First-principles data

α-cristobalite SiO2(101) with 4.9 single silanols per nm², band of the bend of OH bonded to Si (mixed with the Si-O stretch of OH bonded to Si; motion of the slab's own bonds; one mode per cell) at the reacting site before the step O-MoCl3(OH)* + H2O → O-MoCl2(OH)2* + HCl (earlier: MoCl5 binds at O-H and loses Cl as HCl, then H2O replaces the grafted group's Cl with OH, releasing HCl), 1.6 nm² cell | rev-vdW-DF2 (remark: not checked against measurements) | infrared intensity (per cell, field normal to the surface): 0.9 km/mol
adsorbate-free bixbyite-structure In2O3(111), band of the Hf-Cl stretch of Cl bonded to Hf (the lower in wavenumber of 2 such; one mode per cell) at the reacting site after the step HfCl4 → HfCl3* + Cl*, cell area 1.8 nm² | r2SCAN+rVV10 (remark: not checked against measurements; the product may have lower forms) | infrared intensity (per cell, field normal to the surface): 24 km/mol
clean Mo(110), band of the C-H stretch of CH bonded to two C and Mo (one mode per cell) at the reacting site before the step C5H5* → C5H4* + H* (earlier: Cp is adsorbed alone), cell area 1.1 nm² | rev-vdW-DF2 (remark: not checked against measurements) | infrared intensity (per cell, field normal to the surface): 0.0 km/mol
β-Si3N4(0001) covered with NH2 (6.0 nm⁻²) and NH (6.0 nm⁻²), band of the antisymmetric N-H stretch of NH2 bonded to Hf (3 modes per cell) at the reacting site before the step N-H* + N-Hf(NH2)3* → (N)2Hf(NH2)2* + NH3 (earlier: HfCl4 binds at N-H and loses Cl as HCl, then NH3 replaces the grafted group's Cl with NH2, releasing HCl (three times)), cell area 1.5 nm² | rev-vdW-DF2 (remark: not checked against measurements) | infrared intensity (per cell, field normal to the surface): 0.1 km/mol
H-terminated Si(001)-(2×1), band of the bend of H bonded to two Si (mixed with the bend of SiH bonded to two Si; the higher in wavenumber of 2 such; one mode per cell) at the reacting site after the step H* + H* → H2(g) (with both atoms from the first of two neighbouring top atoms that aren't dimerised (SiH-H and SiH-H); each site atom also has an outer H), cell area 2.4 nm² | DFT-PBEsol (remark: not checked against measurements; the product may have lower forms) | infrared intensity (per cell, field normal to the surface): 0.1 km/mol
Ru(0001), with a quarter layer of O in hcp hollows (2×2), band of the antisymmetric C-H stretch of CH3 bonded to N (the higher in wavenumber of 2 such; one mode per cell) at the reacting site after the step SiMe3(NMe2) → SiMe3* + NMe2*, 1.0 nm² cell | r2SCAN+rVV10 (remark: not checked against measurements; the product may have lower forms) | infrared intensity (per cell, field normal to the surface): 1.9 km/mol
Ir(111) with 0.25 ML of O in fcc hollows, (2×2), band of the bend of CH bonded to two C and Ir (mixed with the C-C stretch of CH bonded to two C and Ir; the highest in wavenumber of 6 such; one mode per cell) at the reacting site after the step RuCp2 → Ru(C5H5)* + C5H5*, cell area 1.0 nm² | rev-vdW-DF2 (remark: not checked against measurements; the product may have lower forms) | infrared intensity (per cell, field normal to the surface): 0.0 km/mol
clean Al(111), band of the antisymmetric N-C stretch of CH3 bonded to N (one mode per cell) at the reacting site after the step SiMe3(NMe2) → SiMe3* + NMe2*, cell area 1.1 nm² | r2SCAN+rVV10 (remark: not checked against measurements; the product may have lower forms) | infrared intensity (per cell, field normal to the surface): 0.0 km/mol
amorphous InGaZnO4 surface model (OH coverage = 6.9 nm⁻²), band of the Hf-O stretch of O bonded to Hf and two Zn (mixed with the symmetric Zn-O stretch of O bonded to Hf and two Zn; one mode per cell) at the reacting site before the step O-H* + O-HfCl3* → (O)2HfCl2* + HCl (earlier: HfCl4 binds at O-H and loses Cl as HCl), cell area 1.2 nm² | DFT-PBEsol (remark: not checked against measurements; one small patch, and a learned potential made the glass) | infrared intensity (per cell, field normal to the surface): 80 km/mol
clean Rh(111), band of the symmetric C-H stretch of CH3 bonded to Al and Rh (one mode per cell) at the reacting site after the step AlMe3 → AlMe2* + Me*, cell area 1.0 nm² | r2SCAN+rVV10 (remark: not checked against measurements; the product may have lower forms) | infrared intensity (per cell, field normal to the surface): 4.3 km/mol
hydroxyl-terminated monoclinic HfO2(-111) with 2.3 terminal and 2.3 bridged OH per nm², band of the symmetric Mo-O stretch of O bonded to Hf and Mo (one mode per cell) at the reacting site before the step O-H* + O-MoO2Cl* → (O)2MoO2* + HCl (earlier: MoO2Cl2 binds at O-H and loses Cl as HCl), cell area 1.3 nm² | rev-vdW-DF2 (remark: not checked against measurements; other bonds also changed, which the equation doesn't show) | infrared intensity (per cell, field normal to the surface): 24 km/mol
ZrO2(001) (monoclinic, hydroxylated, 7.5 bridging OH/nm²), band of the O-H stretch of hydrogen-bonded OH bonded to two Zr (one mode per cell) at the reacting site after the step O-H* + HfCl4 → O-HfCl3* + HCl, cell area 1.1 nm² | rev-vdW-DF2 (remark: not checked against measurements; the product may have lower forms) | infrared intensity (per cell, field normal to the surface): 1.5 km/mol
(0001)-oriented α-Al2O3 with a hydroxylated surface (15.3 bridging OH sites/nm²), band of the O-H stretch of OH bonded to two Al (the lower in wavenumber of 2 such; one mode per cell) at the reacting site before the step O-H* + RuCp2 → O-Ru(C5H5)* + CpH, cell area 1.4 nm² | rev-vdW-DF2 (remark: not checked against measurements) | infrared intensity (per cell, field normal to the surface): 6.3 km/mol
Si0.5Ge0.5(100), with OH on each dimer's Si and H on its Ge, on alternate sides of the row, band of the bend of GeH bonded to Ge and two Si (the higher in wavenumber of 2 such; one mode per cell) at the reacting site after the step O-H* + MoO2Cl2 → O-MoO2Cl* + HCl, cell area 1.2 nm² | rev-vdW-DF2 (remark: not checked against measurements; one random arrangement of the alloy; the product may have lower forms) | infrared intensity (per cell, field normal to the surface): 0.5 km/mol